crystal; symmetry; functional; mixing enthalpy with respect to P-6m2 Fr2ZnCdAs2 and P-6m2 Fr2ZnCdSb2 [meV per atom]
ordered FrZn0.5Cd0.5Sb0.75As0.25; Imm2; LC-ωPBE; 30.04